Simulation summary

Ni2GaSi3 (space group C2221) / DFT (r2SCAN) / formation energy per atom: -0.32 eV/atom
Ba2CuSn3 (space group Fmmm) / DFT (r2SCAN) / formation energy per atom: -0.63 eV/atom
Fr3MnO4 (space group Imm2) / r2SCAN+U+rVV10 / formation energy per atom: -1.72 eV/atom
Mn2Ta9S6 (space group P-62m) / DFT (r2SCAN) / formation energy per atom: -0.76 eV/atom
La2Y3Au4 (space group P21/c) / DFT (r2SCAN) / formation energy per atom: -0.82 eV/atom
ZrMnSi (space group P-62m) / DFT (r2SCAN) / formation energy per atom: -0.76 eV/atom
La2Ag4GaAl3 (space group P-4m2) / DFT (r2SCAN) / formation energy per atom: -0.38 eV/atom
Nb4MoRh5 (space group Pmmm) / DFT (r2SCAN) / formation energy per atom: -0.40 eV/atom